Simulation summary

crystal; space group; case; functional; formation energy [eV]
Pb3S2Se; No. 164; neutral point defect V_Se, 24-atom supercell, elemental reference states; MACE-MPA-0 (machine-learned potential); 2.18